r²SCAN gives Al₂EuSe₄ (#66) an elongation of the equilibrium shape of 1.84, a flatness of the equilibrium shape of 1.07, a share of the equilibrium shape on its main form of face of 73 %, a mean surface energy of the equilibrium shape of 0.30 J/m², a formation energy of a 5 nm particle of -1.369 eV per atom and a sphericity of the equilibrium shape of 0.811.
r²SCAN gives G-phase Co₁₆Hf₆Si₇ an elongation of the equilibrium shape of 1, a flatness of the equilibrium shape of 1, a mean surface energy of the equilibrium shape of 2.488 J/m² and a formation energy of a 5 nm particle of -0.363 eV per atom.
r²SCAN gives OsNiO₄ (#65) (remark: with most of the surface rearranged) an elongation of the equilibrium shape of 1.3, a flatness of the equilibrium shape of 1.21, a share of the equilibrium shape on its main form of face of 51 %, a mean surface energy of the equilibrium shape of 0.91 J/m², a formation energy of a 5 nm particle of -1.089 eV per atom and a sphericity of the equilibrium shape of 0.88.
r²SCAN gives ZrLi₂F₆ (#162) an elongation of the equilibrium shape of 1.43, a flatness of the equilibrium shape of 1, a share of the equilibrium shape on its main form of face of 49 %, a mean surface energy of the equilibrium shape of 0.41 J/m², a formation energy of a 5 nm particle of -3.652 eV per atom and a sphericity of the equilibrium shape of 0.92.
r²SCAN gives HfSc₂N₃ (#164) an elongation of the equilibrium shape of 1, a flatness of the equilibrium shape of 1, a share of the equilibrium shape on its main form of face of 100 %, a mean surface energy of the equilibrium shape of 1.522 J/m², a formation energy of a 5 nm particle of -1.989 eV per atom and a sphericity of the equilibrium shape of 0.81.
r²SCAN predicts that Ru₃Sc₃SiP₂ (#189) has an elongation of the equilibrium shape of 1, a flatness of the equilibrium shape of 1.03, a mean surface energy of the equilibrium shape of 2.059 J/m², a formation energy of a 5 nm particle of -1.018 eV per atom and a sphericity of the equilibrium shape of 0.95.
r²SCAN predicts that Sn₅Co₂La₄ (#12) has an elongation of the equilibrium shape of 1.02, a flatness of the equilibrium shape of 1.24, a share of the equilibrium shape on its main form of face of 19 %, a mean surface energy of the equilibrium shape of 0.905 J/m², a formation energy of a 5 nm particle of -0.469 eV per atom and a sphericity of the equilibrium shape of 0.94.
r²SCAN gives BiGd₃O₃ (#12) an elongation of the equilibrium shape of 1.02, a flatness of the equilibrium shape of 1.148, a share of the equilibrium shape on its main form of face of 42 %, a mean surface energy of the equilibrium shape of 0.77 J/m², a formation energy of a 5 nm particle of -2.836 eV per atom and a sphericity of the equilibrium shape of 0.90.